DFT results

4H-SiC, Co interstitial, 4H, q = +1, S = 1, approx. C3v by PBEsol on HSE06 geometries -> net unpaired spin on all carbon atoms combined 0.36 electrons, net unpaired spin on all cobalt atoms combined 1.43 electrons, net unpaired spin on all silicon atoms combined 0.21 electrons